First-principles data

Within ωB97M-V//ωB97X-D3(BJ), gaseous RhMe (name: methylrhodium) (remark: a ground state's spin is unsure) is found to have a Rh 5s contribution to the hole orbital after ionisation without geometry relaxation of 37 %, a C 2p contribution to the hole orbital after ionisation without geometry relaxation of 32 %, a Rh 4d contribution to the hole orbital after ionisation without geometry relaxation of 26 % and a root-mean-square (RMS) radius of the orbital from which the electron is removed in vertical ionization of 1.6 Å.